Calculated properties

We ran PBEsol on the (1 0 0) face of C38-type MnAlGe (3.9 Å thick film) and found that its workfunction is 4.53 eV.

We ran revPBE on the (10-10) face of WAl5 (space group No. 182) (12.6 Å thick film) and found that its workfunction is 3.83 eV.

When the (1 0 0) face of NbRuAl2 (space group No. 119) (5.9 Å thick film) is calculated with rSCAN, the workfunction is 4.57 eV.

When a (110) film of MnSb4 (~8 Å thick, outermost Sb replaced by P) is calculated with PBE, the workfunction is 4.78 eV.